With PBEsol interface line-up with HSE06 oxide band edges, we obtain for HfN/HfO2 (1.8 nm)/SiO2 (0.7 nm) with 1 N in the oxygen plane an effective work function of 3.84 eV.
With PBEsol interface lineup with HSE06 oxide band edges, we obtain for the TiC electrode on a bilayer dielectric of 1.8-nm-thick HfO2 and 0.7-nm-thick SiO2 with 1 nitrogen atom(s) in the oxygen plane and 4 hafnium atom(s) in the contact plane an effective work function of 3.83 eV.